First-principles data

formula, space group, system, method, remark, result
PtPd2Si2, "P4/mbm, #127", -, MACE-MPA-0 (machine-learned potential), without LO-TO splitting, top optical phonon 387 cm-1
MgZn2In2Se6, "P1, #1", +2% equibiaxial strain in (100), HSE06, -, volume 27.5 Å³/atom
Mg4HgS2Se3, "R3m, #160", -, PBEsol, -, lowest optical phonon at the zone centre (negative if imaginary) 22.12 cm⁻¹
TaW2MoP4, "C2, #5", -, PBEsol, -, phonon-limited resistivity at 300 K 17.4 μΩ cm
Be2ZnSe3, Cc, -, PBEsol+D3(BJ), -, volume 18.1 Å³/atom
Cd3HgSeTe3, Amm2, -, PET-MAD-S 1.6 (machine-learned potential), -, volume 27.7 Å³/atom
SrPd2P4, "I4/mmm, #139", -, PET-OMat-S (machine-learned potential), -, elastic constant C44 32.39 GPa; Poisson's ratio (Hill average) 0.326; longitudinal speed of sound in a polycrystal 5.265 km/s; transverse speed of sound in a polycrystal 2.674 km/s; elastic Debye temperature 330.5 K
SrNa2SiSSe3, "Cm, #8", -, r²SCAN, -, mean distance from the Na site to its 5 nearest neighbours 2.984 Å
Y4GaSi3, Cm, -, MACE-MPA-0 (machine-learned potential), without LO-TO splitting, top optical phonon 274 cm-1
Pt2AgAu, P2/m, +2% biaxial strain in the (001) plane, HISS, -, "density of states within about 0.2 eV of the Fermi level 0.332 states/eV per atom; mean Fermi velocity 8.601 10⁵ m/s; mean in-plane stress, positive in tension 5.938 GPa"
hexagonal MnCoGe, "P6_3/mmc, #194", -, LDA, without LO-TO splitting, top optical phonon 305 cm-1
ZrWSn2Se3S5, "P1, #1", -, r²SCAN+D3(BJ)-ATM, -, volume 24.4 Å³/atom
TiMoCu, "P4/nmm, #129", -, LDA, -, density of states within about 0.2 eV of the Fermi level 0.543 states/eV per atom
Ti3C2Ge, "P6_3/mmc, #194", -1.6% equibiaxial strain in (0001), PBEsol+DMFT, -, largest lasting moment of a d shell in the paramagnet 0.087 μB; largest instantaneous moment of a d shell 1.545 μB; mass enhancement of the quasiparticles 1.093
La3Cd, "Pm-3m, #221", -, mTASK, doubtful, density of states within about 0.2 eV of the Fermi level 0.874 states/eV per atom; mean Fermi velocity 4.147 10⁵ m/s
IrPt3, "Pmmm, #47", -, PBEsol, -, volume 14.8 Å³/atom